r²SCAN on HSE06 geometries predicts that a substitutional Li impurity in C [#227] (q = -1, S = 1, approx. Cs point group) has a net unpaired spin on all carbon atoms combined of 1.82 electrons and a net unpaired spin on all lithium atoms combined of 0.18 electrons.
r²SCAN with HSE06 band edges gives an As dopant on an O site in cubic perovskite SrTiO$_{3}$ (best-case growth conditions for incorporation, μ_As = -0.14 eV and μ_O = -4.27 eV with the elemental standard states as zero) (remark: not checked against measurements) a midgap formation energy of 1.17 eV.
r²SCAN+rVV10 gives wurtzite ZnO with Li on 16.7% of the cation sites and In on 16.7% of the cation sites (stress-free, one quasi-random Zn32Li8In8O48 cell) an average bond length of Zn of 1.965 angstrom.
ωB97M-V/SMD//B3LYP-D4 predicts that the first transition state in the aqueous cleavage of the Ge-Ge bond of Ge(OH)-Ge at a corner of a ten-atom cage cut from germanium and capped with H, as on a (111) face (a cluster model of germanium) by HF2⁻ (3 further explicit waters, etchant at 1 mol/L, associative path; at this point: Ge-F forms and H transfer) has a Wiberg bond index (WBI) for the Ge-Ge bond to the departing group of 0.87, a central Ge atomic charge (IAO) of 0.56 e, an IAO-derived partial atomic charge on the Ge being displaced of 0.04 e and a WBI of the forming Ge–F bond of 0.20.
PBE0-D3(BJ)//ωB97X-D3(BJ) predicts that the reactant complex of the gas-phase abstraction Ir(Me-amd)(CO)2 + CH3 → Ir(CH3NC(CH3)NCH2)(CO)2 + CH4 (doublet; Me-amd: N,N'-dimethylacetamidinate) (remark: not checked against measurements) has an enthalpy minus the summed enthalpies of the isolated reactants, all at 298 K of -7.2 kJ/mol.
binary-encounter-Bethe (BEB) theory on G0W0 levels//ωB97X-D3(BJ) gives gaseous BCl2(OPh) (name: dichloro(phenoxy)borane) (remark: this method missed its lab check) a total electron-impact ionization cross section at the peak of 23.0 Å².
r2SCAN predicts that Pd2Si [P-62m] (Fe2P-type structure, in tension along [10-10], other stresses relaxed) (remark: past the first instability in r2SCAN) has a length of the most stretched Pd–Si bond at 5% tensile strain of 2.476 angstrom, a length of the most stretched Pd–Si bond at 7.5% tensile strain of 2.516 angstrom, a length of the most stretched Pd–Si bond at 10% tensile strain of 2.559 angstrom, a length of the most stretched Pd–Si bond at 12.5% tensile strain of 2.620 angstrom, a length of the most stretched Pd–Si bond at 15% tensile strain of 2.692 angstrom and a length of the most stretched Pd–Si bond at 17.5% tensile strain of 2.777 angstrom.
HSE06 gives the oxygen interstitial (O_i) in the vicinity of the SiO$_{2}$–4H-SiC(1-100) interface (depth 1.8 Å on the 4H-SiC side of interface 2, 1-C/1-Si bonded at q = +2, 3-fold Si bonded at q = -2) (remark: one site in one model; includes a wider rearrangement of the stack; the defect moves or rebonds away from this site; this method missed its lab check) an effective electron correlation energy, U_eff, of the defect in charge state +1 of -0.03 eV, an effective electron correlation energy, U_eff, of the defect in charge state 0 of 5.62 eV and an effective electron correlation energy, U_eff, of the defect in charge state -1 of -3.11 eV.
r²SCAN + Landauer transport gives Mg at the Σ19 (331)[1-10] symmetric tilt grain boundary in fcc Cu (Cu-site substitution, solute areal density 0.9 nm⁻²) (remark: this method missed its lab check on pure metals' clean boundaries; may not be converged) an excess specific resistance relative to the clean boundary of -0.002 fΩ m², an AR of 0.253 fΩ m², a mean electron reflection probability of 22.6 % and a conductance per area from the Landauer formula of 0.8947 ×10¹⁵ S/m².
optB88-vdW//rev-vdW-DF2 predicts that RuCp2 adsorbed on Ru(10-15) precovered with 8.9 CO per nm² (1.69 nm² of surface per periodic cell) (remark: the same calculation in rev-vdW-DF2 missed its lab check on clean surfaces; an adsorbate's ring lies on the surface, and has nearly left its metal) has an E$_{ads}$ (negative if bound) of -1.62 eV.
r2SCAN gives substitutional yttrium on an tungsten site in a-W$_{64}$B$_{20}$N$_{16}$ (unweighted average over sites) (remark: a learned potential made the glass) a net Bader charge of Y of 1.55 e, a Bader region volume of the Y atom of 12.4 Å³, a μ(Y) of 0 μ_B and a shortest Y–X distance (X = any atom) of 2.25 angstrom.
transition-state theory on HSE06-D3(BJ)//r²SCAN+rVV10 with a CCSD(T) cluster correction predicts that the reaction O-H* + AlMe3 → O-AlMe2* + CH4 (first ligand exchange) on α-cristobalite SiO2(101) with 2.4 OSiMe3 and 2.4 OH per nm² (1.63 nm² cell) (remark: r2SCAN+rVV10 missed its lab check on barriers) has a log_10 k(300 °C) for barrier crossing by the adsorbed reactant (k in s⁻¹) of 6.4 and a log_10 k(400 °C) for barrier crossing by the adsorbed reactant (k in s⁻¹) of 7.1.